{"compound": "vanadium- and nitrogen-doped TiO2 anatase (2 V in place of titanium and 2 N in place of oxygen in 8 formula units)", "system": "lowest arrangement found, stress-free", "method": "GGA-PBEsol", "remark": "the same calculation in r2SCAN+rVV10 missed its lab check; these methods wrongly put other TiO2 phases below rutile", "ΔE_tot w.r.t. the rutile-type phase [meV per formula unit]": -73.7}
{"compound": "In/Ta co-substituted anatase TiO2 with 4 In and 4 Ta on the Ti sublattice per 8 f.u.", "system": "lowest arrangement found, stress-free", "method": "HSE06 on r²SCAN+rVV10 geometries", "remark": "the same calculation in r2SCAN+rVV10 missed its lab check; these methods wrongly put other TiO2 phases below rutile", "ΔE_tot w.r.t. the rutile-type phase [meV per formula unit]": -35.4}
{"compound": "anatase-phase TiO2 with 2 Ga substituted for Ti and 1 O atom removed in a cell of 12 formula units", "system": "lowest arrangement found, stress-free", "method": "GGA-PBEsol", "remark": "the same calculation in r2SCAN+rVV10 missed its lab check; these methods wrongly put other TiO2 phases below rutile", "ΔE_tot w.r.t. the rutile-type phase [meV per formula unit]": -68.7}
{"compound": "anatase TiO2 supercell of 16 formula units with 1 Ti replaced by Al and 1 H added interstitially", "system": "lowest arrangement found, stress-free", "method": "HSE06 on r²SCAN+rVV10 geometries", "remark": "the same calculation in r2SCAN+rVV10 missed its lab check; the rutile cell can't hold a distortion that may lower it; these methods wrongly put other TiO2 phases below rutile", "ΔE_tot w.r.t. the rutile-type phase [meV per formula unit]": -75.2}
{"compound": "brookite-type TiO2 with 2 Er on the Ti sublattice and 1 vacancy on the O sublattice per 16 formula units", "system": "lowest arrangement found, stress-free", "method": "r²SCAN+rVV10", "remark": "this method missed its lab check; the rutile cell can't hold a distortion that may lower it; these methods wrongly put other TiO2 phases below rutile; the brookite cell's phonons weren't tested", "ΔE_tot w.r.t. the rutile-type phase [meV per formula unit]": -18.7}
{"compound": "Ge-substituted α-PbO2-type TiO2 (4 Ge_Ti per 8 f.u.)", "system": "one quasi-random cell, stress-free", "method": "r²SCAN+rVV10", "remark": "this method missed its lab check; these methods wrongly put other TiO2 phases below rutile; the α-PbO2-type cell's phonons weren't tested", "ΔE_tot w.r.t. the rutile-type phase [meV per formula unit]": 10.1}
{"compound": "anatase TiO2 with 2 Sc for Ti and 2 Sb for Ti in 8 formula units", "system": "lowest arrangement found, stress-free", "method": "DFT-LDA", "remark": "the same calculation in r2SCAN+rVV10 missed its lab check; these methods wrongly put other TiO2 phases below rutile", "ΔE_tot w.r.t. the rutile-type phase [meV per formula unit]": 44.4}
{"compound": "brookite-phase TiO2 with 1 of the Ti sites in 16 formula units occupied by Zr", "system": "stress-free", "method": "HSE06 on r²SCAN+rVV10 geometries", "remark": "the same calculation in r2SCAN+rVV10 missed its lab check; these methods wrongly put other TiO2 phases below rutile; the brookite cell's phonons weren't tested", "ΔE_tot w.r.t. the rutile-type phase [meV per formula unit]": -46.3}
{"compound": "Ca/Ta co-substituted anatase TiO2 with 1 Ca and 2 Ta on the Ti sublattice per 16 f.u.", "system": "lowest arrangement found, stress-free", "method": "DFT-LDA", "remark": "the same calculation in r2SCAN+rVV10 missed its lab check; the rutile cell can't hold a distortion that may lower it; these methods wrongly put other TiO2 phases below rutile", "ΔE_tot w.r.t. the rutile-type phase [meV per formula unit]": -13.5}
{"compound": "anatase TiO2 with 3 Sc for Ti and 1 interstitial Sc in 16 formula units", "system": "lowest arrangement found, stress-free", "method": "r²SCAN+rVV10", "remark": "this method missed its lab check; the rutile cell can't hold a distortion that may lower it; these methods wrongly put other TiO2 phases below rutile", "ΔE_tot w.r.t. the rutile-type phase [meV per formula unit]": 22.5}
{"compound": "GeO2 (anatase)", "system": "stress-free", "method": "DFT-LDA", "remark": "the same calculation in r2SCAN+rVV10 missed its lab check", "ΔE_tot w.r.t. the rutile-type phase [meV per formula unit]": 267.6}
{"compound": "brookite-phase TiO2 with 3 of the Ti sites in 8 formula units occupied by Ge", "system": "one quasi-random cell, stress-free", "method": "r²SCAN+rVV10", "remark": "this method missed its lab check; these methods wrongly put other TiO2 phases below rutile; the brookite cell's phonons weren't tested", "ΔE_tot w.r.t. the rutile-type phase [meV per formula unit]": 36.0}
{"compound": "anatase TiO2 with 2 Ti replaced by Hf in a supercell of 8 formula units", "system": "one quasi-random cell, stress-free", "method": "HSE06 on r²SCAN+rVV10 geometries", "remark": "the same calculation in r2SCAN+rVV10 missed its lab check; these methods wrongly put other TiO2 phases below rutile", "ΔE_tot w.r.t. the rutile-type phase [meV per formula unit]": -92.0}
{"compound": "anatase-type TiO2 doped with 1 Ti-site Ta and 1 O-site N per 8 formula units", "system": "lowest arrangement found, stress-free", "method": "r²SCAN+rVV10", "remark": "this method missed its lab check; these methods wrongly put other TiO2 phases below rutile", "ΔE_tot w.r.t. the rutile-type phase [meV per formula unit]": -11.6}
{"compound": "TiO2:Ba (α-PbO2 structure, 1 Ba_Ti and 1 V_O in the 16-f.u. cell)", "system": "lowest arrangement found, stress-free", "method": "DFT-LDA", "remark": "the same calculation in r2SCAN+rVV10 missed its lab check; the rutile cell is partly reconstructed; the rutile cell can't hold a distortion that may lower it; the α-PbO2-type cell is partly reconstructed; these methods wrongly put other TiO2 phases below rutile; the α-PbO2-type cell's phonons weren't tested", "ΔE_tot w.r.t. the rutile-type phase [meV per formula unit]": -47.3}
{"compound": "anatase TiO2 with 6 Ti replaced by Ge in a supercell of 8 formula units", "system": "one quasi-random cell, stress-free", "method": "r²SCAN+rVV10", "remark": "this method missed its lab check; these methods wrongly put other TiO2 phases below rutile", "ΔE_tot w.r.t. the rutile-type phase [meV per formula unit]": 186.3}
{"compound": "N/F-substituted TiO2 with the α-PbO2 crystal structure (1 O-site N and 1 O-site F per 8 f.u.)", "system": "lowest arrangement found, stress-free", "method": "DFT-LDA", "remark": "the same calculation in r2SCAN+rVV10 missed its lab check; these methods wrongly put other TiO2 phases below rutile; the α-PbO2-type cell's phonons weren't tested", "ΔE_tot w.r.t. the rutile-type phase [meV per formula unit]": -18.0}
{"compound": "brookite TiO2 with 1 Mg for Ti and 1 O vacancy in 8 formula units", "system": "lowest arrangement found, stress-free", "method": "r²SCAN+rVV10", "remark": "this method missed its lab check; these methods wrongly put other TiO2 phases below rutile; the brookite cell's phonons weren't tested", "ΔE_tot w.r.t. the rutile-type phase [meV per formula unit]": -14.0}
{"compound": "α-PbO2-structured TiO2 with 1 Ti replaced by La and 1 O replaced by Cl in a cell of 8 formula units", "system": "lowest arrangement found, stress-free", "method": "DFT-LDA", "remark": "the same calculation in r2SCAN+rVV10 missed its lab check; the α-PbO2-type cell is partly reconstructed; these methods wrongly put other TiO2 phases below rutile; the α-PbO2-type cell's phonons weren't tested", "ΔE_tot w.r.t. the rutile-type phase [meV per formula unit]": -9.3}
{"compound": "α-PbO2-structured TiO2 with 1 Ti replaced by Dy and 1 O replaced by F in a cell of 8 formula units", "system": "lowest arrangement found, stress-free", "method": "HSE06 on r²SCAN+rVV10 geometries", "remark": "the same calculation in r2SCAN+rVV10 missed its lab check; the α-PbO2-type cell is partly reconstructed; these methods wrongly put other TiO2 phases below rutile; the α-PbO2-type cell's phonons weren't tested", "ΔE_tot w.r.t. the rutile-type phase [meV per formula unit]": -15.3}
{"compound": "anatase TiO2 with 3 Ti replaced by Si in a supercell of 8 formula units", "system": "one quasi-random cell, stress-free", "method": "GGA-PBEsol", "remark": "the same calculation in r2SCAN+rVV10 missed its lab check; these methods wrongly put other TiO2 phases below rutile", "ΔE_tot w.r.t. the rutile-type phase [meV per formula unit]": -8.2}
{"compound": "baddeleyite-type TiO2 with 4 Zr for Ti in 8 formula units", "system": "one quasi-random cell, stress-free", "method": "HSE06 on r²SCAN+rVV10 geometries", "remark": "not checked against measurements; functionals give different forms of the baddeleyite-type cell; these methods wrongly put other TiO2 phases below rutile; the baddeleyite-type cell's phonons weren't tested", "ΔE_tot w.r.t. the rutile-type phase [meV per formula unit]": -67.2}
{"compound": "Lu/Ta-substituted TiO2 with the α-PbO2 crystal structure (1 Ti-site Lu and 1 Ti-site Ta per 8 f.u.)", "system": "lowest arrangement found, stress-free", "method": "DFT-LDA", "remark": "the same calculation in r2SCAN+rVV10 missed its lab check; functionals give different forms of the α-PbO2-type cell; these methods wrongly put other TiO2 phases below rutile; the α-PbO2-type cell's phonons weren't tested", "ΔE_tot w.r.t. the rutile-type phase [meV per formula unit]": -84.1}
{"compound": "anatase-phase TiO2 with 2 Er substituted for Ti and 1 O atom removed in a cell of 8 formula units", "system": "lowest arrangement found, stress-free", "method": "HSE06 on r²SCAN+rVV10 geometries", "remark": "the same calculation in r2SCAN+rVV10 missed its lab check; the anatase cell is probably only metastable; the anatase cell is partly reconstructed; these methods wrongly put other TiO2 phases below rutile", "ΔE_tot w.r.t. the rutile-type phase [meV per formula unit]": -83.6}
{"compound": "baddeleyite-type TiO2 with 6 Hf for Ti in 8 formula units", "system": "one quasi-random cell, stress-free", "method": "r²SCAN+rVV10", "remark": "not checked against measurements; these methods wrongly put other TiO2 phases below rutile; the baddeleyite-type cell's phonons weren't tested", "ΔE_tot w.r.t. the rutile-type phase [meV per formula unit]": -105.9}
{"compound": "Sn-substituted α-PbO2-type TiO2 (6 Sn_Ti per 8 f.u.)", "system": "one quasi-random cell, stress-free", "method": "r²SCAN+rVV10", "remark": "this method missed its lab check; these methods wrongly put other TiO2 phases below rutile; the α-PbO2-type cell's phonons weren't tested", "ΔE_tot w.r.t. the rutile-type phase [meV per formula unit]": -11.1}
{"compound": "Pb/Ta co-substituted anatase TiO2 with 1 Pb and 2 Ta on the Ti sublattice per 8 f.u.", "system": "lowest arrangement found, stress-free", "method": "r²SCAN+rVV10", "remark": "this method missed its lab check; these methods wrongly put other TiO2 phases below rutile", "ΔE_tot w.r.t. the rutile-type phase [meV per formula unit]": -106.6}
{"compound": "anatase TiO2 supercell of 8 formula units with 2 Ti replaced by La and 2 Li added interstitially", "system": "lowest arrangement found, stress-free", "method": "GGA-PBEsol", "remark": "the same calculation in r2SCAN+rVV10 missed its lab check; the anatase cell is partly reconstructed; these methods wrongly put other TiO2 phases below rutile", "ΔE_tot w.r.t. the rutile-type phase [meV per formula unit]": -163.9}
{"compound": "α-PbO2-type TiO2 with 1 Er for Ti and 1 F for O in 8 formula units", "system": "lowest arrangement found, stress-free", "method": "GGA-PBEsol", "remark": "the same calculation in r2SCAN+rVV10 missed its lab check; these methods wrongly put other TiO2 phases below rutile; the α-PbO2-type cell's phonons weren't tested", "ΔE_tot w.r.t. the rutile-type phase [meV per formula unit]": -28.1}
{"compound": "anatase TiO2 with 2 Nd for Ti and 1 O vacancy in 16 formula units", "system": "lowest arrangement found, stress-free", "method": "GGA-PBEsol", "remark": "the same calculation in r2SCAN+rVV10 missed its lab check; the rutile cell is partly reconstructed; the rutile cell can't hold a distortion that may lower it; these methods wrongly put other TiO2 phases below rutile", "ΔE_tot w.r.t. the rutile-type phase [meV per formula unit]": -56.2}
{"compound": "α-PbO2-type TiO2 with 2 Dy for Ti and 1 O vacancy in 16 formula units", "system": "lowest arrangement found, stress-free", "method": "GGA-PBEsol", "remark": "the same calculation in r2SCAN+rVV10 missed its lab check; the rutile cell is partly reconstructed; the rutile cell can't hold a distortion that may lower it; the α-PbO2-type cell is partly reconstructed; these methods wrongly put other TiO2 phases below rutile; the α-PbO2-type cell's phonons weren't tested", "ΔE_tot w.r.t. the rutile-type phase [meV per formula unit]": -46.1}
{"compound": "TiO2:Lu (α-PbO2 structure, 2 Lu_Ti and 1 V_O in the 8-f.u. cell)", "system": "lowest arrangement found, stress-free", "method": "GGA-PBEsol", "remark": "the same calculation in r2SCAN+rVV10 missed its lab check; the α-PbO2-type cell is probably only metastable; the α-PbO2-type cell is partly reconstructed; these methods wrongly put other TiO2 phases below rutile; the α-PbO2-type cell's phonons weren't tested", "ΔE_tot w.r.t. the rutile-type phase [meV per formula unit]": -50.4}